DFT results

Compound & Symmetry & System & Functional & Remark & Result \\
\hline
orthorhombic PtNiSi$_2$ & Pmn2$_1$ & - & PBEsol & - & DOS within ~0.2 eV of E$_F$ 0.280 states/eV per atom \\
monoclinic Pb$_4$HfZr$_3$S$_{12}$ & Pm & - & WC & doubtful: it includes the strain energy of another functional's geometry & mixing energy relative to PbZrS$_3$ and PbHfS$_3$ in the Pnma structure 0.163 meV atom⁻¹ \\
aurostibite (gold diantimonide) & - & $\mathrm{Ag_{Au}}$, 1 in 8 & LDA & - & ΔE$_{sub}$ 0.53 eV \\
monoclinic In$_6$PAs$_5$ & Cm & neutral $\mathrm{Vac_{In}}$ (site 5 of 6), 36-atom cell, from the pure elements & r2SCAN+D3(BJ) & doubtful: it includes the strain energy of another functional's geometry & formation enthalpy 4.13 eV \\
trigonal Ga$_3$P$_2$Sb & P3m1 & - & PBEsol & - & calculated electronic gap between occupied and empty levels 0.000 eV \\
HfZr2N3 & Immm & (001) surface, 14.4 Å film & PBEsol & - & vacuum work function 2.91 eV \\
rhombohedral LiGaTe$_2$ (lithium gallium ditelluride) & R3m & - & PBEsol & - & a 4.340 Å; lattice constant c 21.42 Å \\
MoSTe & Cm & Sc substituting for Mo (site 1 of 3), 1 in 9 & PBE+D3(BJ) & - & a 13.48 Å; lattice constant b 3.306 Å; lattice constant c 9.958 Å; avg. dopant–NN distance (6 neighbors) 2.756 Å; lattice volume change on a per-atom basis 1.206 % \\
Janus PtSSe & - & free-standing 2D crystal, 1 layer & LDA & - & calculated band gap 1.50 eV \\
monoclinic GeSi$_2$ & C2/m & neutral $\mathrm{H_{i}}$, 36-atom cell & PBE & - & maximum displacement of a host atom from its unrelaxed position 0.522 Å \\
Hf3S5Se & Cm & - & SevenNet-0+D3(BJ) (machine-learned potential) & - & ΔE$_f$ -1.64 eV atom⁻¹ \\
monoclinic NaSb & P2$_1$/c & (001) slab, 11.0 Å film & HSE06@PBE & - & valence band maximum below the vacuum level 3.80 eV \\